First-principles data

LaY<sub>4</sub>Se<sub>5</sub> (R-3m, #166), (11-20)-oriented surface, 4.0 Å film by r²SCAN → density of states within about 0.2 eV of the Fermi level 0.827 states/eV per atom
Ti<sub>7</sub>WC<sub>6</sub>N<sub>2</sub> (Pm, #6), Pb<sub>Ti</sub> defect (site 1 of 7), 1 in 14 by HSE06 → density of states within about 0.4 eV of the Fermi level 0.225 states/eV per atom
V<sub>7</sub>Cr (I4/mmm, #139) by r2SCAN+rVV10 → volume 12.9 Å³/atom
Ca<sub>2</sub>NiTe<sub>4</sub>O<sub>10</sub>Cl<sub>2</sub> (P-1, #2), neutral Va<sub>O</sub> defect (site 5 of 5), 38-atom cell, from the pure elements by r2SCAN+rVV10 (remark: doubtful: it includes the strain energy of another functional's geometry) → formation energy 3.52 eV
Hf3C2N (P-3m1), (10-10) surface, 5.6 Å film by vdW-DF-cx → work function 4.00 eV
YAu<sub>2</sub>GaAl (P4/nmm, #129), neutral Va<sub>Au</sub> defect (4-fold site), 30-atom cell, from the pure elements by HSE06 (remark: doubtful: it includes the strain energy of another functional's geometry) → formation energy 1.22 eV
Nb6Ni7 (R-3m), (10-11) surface, 8.2 Å film by PBEsol → density of states within about 0.2 eV of the Fermi level 1.160 states/eV per atom
HfPt<sub>9</sub>Sn<sub>2</sub> (P4/mmm, #123), neutral Hf<sub>Pt</sub> defect (site 2 of 4), 24-atom cell, from the pure elements by HSE06 (remark: doubtful: it includes the strain energy of another functional's geometry) → formation energy -0.81 eV